Simulation summary

With r²SCAN, we obtain for TiIr6Ga5 in No. 71 an intraband plasma frequency of 4.03 eV, a Fermi velocity v_F (rms) of 5.62 ×10⁵ m/s, a ρλ of 17.8 ×10⁻¹⁶ Ω m², a minimum unscreened plasma frequency of 2.78 eV, a ħω_p (max) of 5.59 eV and a ρλ product along the best axis of 9.50 ×10⁻¹⁶ Ω m².
Calculations on YFe3Al9 in C2/m with r²SCAN yield an elastic tensor component C44 of 99.1 GPa, an elastic tensor component C55 of 73.8 GPa, an elastic tensor component C66 of 77.7 GPa, an elastic tensor component C15 of 2.3 GPa, an elastic tensor component C25 of -10.4 GPa and an elastic tensor component C35 of 2.4 GPa.